The magnesium-hydrogen pair (Mg_Hf–H_i) in monoclinic hafnium(IV) oxide (P21/c, no. 14) (net spin 1 μB at charge -2 and 0 μB at charge -3, in a metastable form at charge -2) was studied in HSE06 (remark: one charge is never the lowest (negative U); the pair isn't bound at some charges; one vibration describes it poorly; the host also self-traps holes; from an extrapolated curve; such barriers missed their lab check, and real ones can be far lower), where its ΔEb for h⁺ capture (Marcus), initial charge state -3 equals 0.06 eV.

Within r2SCAN+rVV10, ZrCl4 on the α-cristobalite SiO2(101) facet with 4.9 OCH3 moieties per nm² (coverage 0.61 per nm², intact) (remark: distant slab atoms move, so it may depend on the cell's size) is found to have a deformation energy of the surface of 0.57 eV, an E_def(adsorbate) of 0.90 eV, an adsorbate-surface interaction energy relative to the deformed fragments of -2.53 eV, a change in nonlocal dispersion energy on adsorption of -0.59 eV, an adsorption-induced change in zero-point energy of 0.02 eV and a maximum adsorbate vibrational wavenumber (harmonic approximation) of 387 1/cm.